Co_Al in AlN (q = -1, 3 unpaired spins) was studied in DFT (r2SCAN), where its separation between the cobalt atom and each of its 3 nearest nitrogen atoms equals 2.01 Å, its force constant k of the Co–N stretch (3 nearest N atoms) equals 6.0 eV/Å², its distance between Co and its 4th closest N neighbour equals 2.02 Å and its bond-stretching force constant k between Co and its 4th closest N atom equals 5.2 eV/Å².